Calculated properties

We ran ωB97M-V/SMD//B3LYP-D4 on the third transition state in the aqueous cleavage of the Si-O bond of SiF2-O in the ring SiF2O(SiH2O) (a cluster model of strained SiO2) by HF2⁻ (3 further explicit waters, etchant at 1 mol/L, associative path; at this point: Si-F forms, Si-O breaks and 4 H transfers) and found that its Si–O(leaving group) Wiberg bond index is 0.46, its IAO net charge q(Si) of the central atom is 1.92 e, its IAO charge q(O) of the leaving atom is -0.96 e and its Wiberg bond index (WBI) for the incipient Si–F bond is 0.21.
When the second transition state in the aqueous cleavage of the Si-O bond of Si(NH2)3-OSiH3 (a cluster model of silicon oxynitride) by acid hydrolysis with H3O⁺ (3 further explicit waters, etchant at 1 mol/L, associative path; at this point: 3 H transfers) is calculated with ωB97M-V/SMD//B3LYP-D4, the Si–O(leaving group) Wiberg bond index is 0.67, the IAO net charge q(Si) of the central atom is 1.77 e and the IAO charge q(O) of the leaving atom is -1.02 e.
When Si(OH)3-OAl(OH)2(H2O) in an aqueous medium (starting structure, before any attack on the bond at the dash) is calculated with ωB97M-V/SMD//B3LYP-D4, the Si–O(leaving group) Wiberg bond index is 0.81, the IAO net charge q(Si) of the central atom is 1.95 e, the IAO charge q(O) of the leaving atom is -1.08 e, the E_HOMO is -10.998 eV and the LUMO energy level (E_LUMO, potentially a diffuse state) is 0.437 eV.
When the first intermediate in the aqueous cleavage of the Si-O bond of Si(OSiH3)2F-OSiH3 (a cluster model of SiO2) by water (helped by H3PO4) (3 further explicit waters, etchant at 1 mol/L, associative path; at this point: adduct) is calculated with ωB97M-V/SMD//B3LYP-D4, the Si–O(leaving group) Wiberg bond index is 0.66, the IAO net charge q(Si) of the central atom is 1.91 e and the IAO charge q(O) of the leaving atom is -1.00 e.
We ran ωB97M-V/SMD//B3LYP-D4 on the fourth intermediate in the aqueous cleavage of the Si-O bond of Si(NH2)2(OH)-OSiH3 (a cluster model of silicon oxynitride) by water (helped by H3PO4) (3 further explicit waters, etchant at 1 mol/L, associative path; at this point: adduct) and found that its Si–O(leaving group) Wiberg bond index is 0.54, its IAO net charge q(Si) of the central atom is 1.79 e and its IAO charge q(O) of the leaving atom is -1.01 e.
We ran ωB97M-V/SMD//B3LYP-D4 on the intermediate in the aqueous cleavage of the Si-O bond of Si(CH3)3-OSiH3 (a cluster model of a low-k organosilicate) by NH3 (3 further explicit waters, etchant at 1 mol/L, associative path; at this point: adduct) and found that its Si–O(leaving group) Wiberg bond index is 0.52, its IAO net charge q(Si) of the central atom is 1.49 e, its IAO charge q(O) of the leaving atom is -1.00 e and its Wiberg bond order (WBO) of the new silicon–nitrogen bond is 0.25.
We ran ωB97M-V/SMD//B3LYP-D4 on the fourth transition state in the aqueous cleavage of the Si-O bond of Si(NH2)3-OSiH3 (a cluster model of silicon oxynitride) by acid hydrolysis with H3O⁺ (3 further explicit waters, etchant at 1 mol/L, associative path; at this point: 2 H transfers) and found that its Si–O(leaving group) Wiberg bond index is 0.38, its IAO net charge q(Si) of the central atom is 1.76 e and its IAO charge q(O) of the leaving atom is -0.85 e.
We ran ωB97M-V/SMD//B3LYP-D4 on the third intermediate in the aqueous cleavage of the Si-O bond of Si(OH)F2-OSi(OH)3 (a cluster model of SiO2) by HF2⁻ (3 further explicit waters, etchant at 1 mol/L, associative path; at this point: adduct) and found that its Si–O(leaving group) Wiberg bond index is 0.31, its IAO net charge q(Si) of the central atom is 1.98 e and its IAO charge q(O) of the leaving atom is -0.86 e.
We ran ωB97M-V/SMD//B3LYP-D4 on the intermediate in the aqueous cleavage of the Si-O bond of Si(OSiH3)2(CH3)-OSiH3 (a cluster model of a low-k organosilicate) by HF2⁻ with NH4⁺ (3 further explicit waters, etchant at 1 mol/L, its parts already together, associative path; at this point: adduct) and found that its Si–O(leaving group) Wiberg bond index is 0.65, its IAO net charge q(Si) of the central atom is 1.80 e, its IAO charge q(O) of the leaving atom is -0.99 e and its Wiberg bond order (WBO) of the new silicon–fluorine bond is 0.44.
When the second transition state in the aqueous cleavage of the Si-O bond of SiF3-OSiH3 (a cluster model of SiO2) by HF with acetic acid (3 further explicit waters, etchant at 1 mol/L, its parts already together, associative path; at this point: Si-O forms and 2 H transfers) is calculated with ωB97M-V/SMD//B3LYP-D4, the Si–O(leaving group) Wiberg bond index is 0.55, the IAO net charge q(Si) of the central atom is 2.00 e, the IAO charge q(O) of the leaving atom is -0.98 e and the Wiberg bond index (WBI) for the incipient Si–O bond is 0.22.
When the second transition state in the aqueous cleavage of the Si-O bond of Si(OH)3-OSiH3 (a cluster model of SiO2) by HF2⁻ (1 further explicit water, etchant at 1 mol/L, associative path; at this point: Si-O breaks and H transfer) is calculated with ωB97M-V/SMD//B3LYP-D4, the Si–O(leaving group) Wiberg bond index is 0.27, the IAO net charge q(Si) of the central atom is 1.94 e and the IAO charge q(O) of the leaving atom is -0.89 e.
When the first transition state in the aqueous cleavage of the Si-O bond of Si(CH=CH2)(OH)2-OSiH3 (a cluster model of a low-k film or a silane's monolayer) by H3PO4 (3 further explicit waters, etchant at 1 mol/L, associative path; at this point: Si-O forms) is calculated with ωB97M-V/SMD//B3LYP-D4, the Si–O(leaving group) Wiberg bond index is 0.62, the IAO net charge q(Si) of the central atom is 1.77 e, the IAO charge q(O) of the leaving atom is -1.03 e and the Wiberg bond index (WBI) for the incipient Si–O bond is 0.29.